Computed values

PBE0-D3(BJ) gives gaseous [V(vinyl)4]2 (remark: a ground state's spin is unsure; a species has a lower, rearranged form) a shortest V-C distance (centre to ligand) of 1.938 Å, a longest V-C distance (centre to ligand) of 2.374 Å, an intrinsic atomic orbital charge on the central V of 1.14 e, a Bader charge on the central V of 1.68 e and a distance between the two central atoms of 3.078 Å.